[MACE-MPA-0 (machine-learned potential)] RuCo₆Ni intermetallic (Pm, #6): softest optical mode frequency at q = 0 (negative if unstable) = 88.49 cm-1
[rev-vdW-DF2] PbS (P63mc): softest optical mode frequency at q = 0 (negative if unstable) = 33.57 cm-1
[PET-OMat-S (machine-learned potential)] ScAgTi2O6 (I-42m): softest optical mode frequency at q = 0 (negative if unstable) = -211.2 cm-1
[PBEsol+U] manganese bromide MnBr₂, 2D form: softest optical mode frequency at q = 0 (negative if unstable) = 89.79 cm-1
[BLYP] LiAg₂Al intermetallic (P4/mmm, #123), ε_biax = +1.5% in the (001) plane: softest optical mode frequency at q = 0 (negative if unstable) = 56.74 cm-1
[PET-OMAD-S (machine-learned potential)] WMo₃ intermetallic (Cmmm, #65), uniaxial strain ∥ [010]: -3%: softest optical mode frequency at q = 0 (negative if unstable) = 95.31 cm-1
[GGA-PBE] Cd₃Al intermetallic (P4/mmm, #123): softest optical mode frequency at q = 0 (negative if unstable) = 32.22 cm-1
[DFT-LDA] CdZnSSe (P3m1, #156), [0001] axis strained by +3.6%, remaining dimensions unchanged: softest optical mode frequency at q = 0 (negative if unstable) = 50.33 cm-1
[GFN1-xTB (tight binding)] CoNi3GeSi3 (Pm) (remark: doubtful: it relaxed to a cell whose proportions differ from the given one's by over 8%): softest optical mode frequency at q = 0 (negative if unstable) = 94.58 cm-1
[GGA-PBE] rutile HfO₂, ε_biax = -2% in the (001) plane: softest optical mode frequency at q = 0 (negative if unstable) = 92.49 cm-1, one-third of the trace of the high-frequency dielectric tensor = 4.675; vs experimental value: unstrained HfO2 (phase not stated): electronic permittivity = 4 (from refractive index squared)
[GGA-PBE] InGaPAs (R3m), +0.5% biaxial strain in the (0001) plane: softest optical mode frequency at q = 0 (negative if unstable) = 56.32 cm-1
[GGA-PBE] h-TiAl₂, [100] axis strained by +2.4%, remaining dimensions unchanged: softest optical mode frequency at q = 0 (negative if unstable) = 197.5 cm-1